adsorbate-free W (110) facet, Sn atom (bonded to 4 W of the surface) of reacted SnCl4 (split into Sn (on W) and 4 × Cl (on W)), adsorbed at an areal density of 0.88/nm² by PBEsol ΔSCF on r2SCAN+rVV10 geometries (remark: its lab check passed, but had no case like this; its calibration, in a metal, may not carry over; other products may be lower) => Sn 3d5/2 binding energy (referenced to the Fermi level, calibrated to one measured line) 484.13 eV
amorphous Al2O3 film on amorphous InGaZn4O7, added Sn atom (bonded to 6 O at 2.02 to 2.29 Å; 7.0 Å into the amorphous InGaZn4O7 from the interface) at Sn on Zn's site with added H (charge +3; 6.2 Å into the amorphous InGaZn4O7 from the interface) in a stack by r2SCAN ΔSCF on HSE06 geometries (remark: atoms' shifts narrowly missed their lab check; one small model of the interface; includes a wider rearrangement of the stack) => Sn 3d5/2 core level to amorphous InGaZn4O7 VBM energy separation (calibrated to one measured peak) 485.53 eV
bare Si0.5Ge0.5(100), with buckled dimers (p(2×2)), Sn atom (in C6H18N3Sn; bonded to 3 N, and to Ge of the surface) of reacted Sn(NMe2)4 (split into C6H18N3Sn (on Ge and Si) and C2H6N (on Si)), coverage 0.82 per nm² by r2SCAN ΔSCF on r2SCAN+rVV10 geometries (remark: its lab check passed, but had no case like this; one random arrangement of the alloy; its calibration, in a metal, may not carry over; other products may be lower) => Sn 3d5/2 core-level binding energy (CLBE, from the surface's pre-adsorption vacuum level, aligned to one measured peak) 491.33 eV
amorphous InGaZnO4 with 6.9 OH groups/nm², Sn atom (in C2H7OSn; bonded to O and 2 C, and to O of the surface) of the adsorbed product of the step O-SnMe3* + H2O → O-SnMe2(OH)* + CH4 (earlier: SnMe4 binds at O-H and loses Me as CH4), adsorbed at an areal density of 0.86/nm² by HSE06 ΔSCF on r2SCAN+rVV10 geometries (remark: its lab check passed, but had no case like this; one small patch, and a learned potential made the glass; the surface is metastable, as it has a lower form; its calibration, in a metal, may not carry over; the product may have lower forms) => Sn 3d5/2 core-level binding energy (CLBE, from the surface's pre-adsorption vacuum level, aligned to one measured peak) 491.93 eV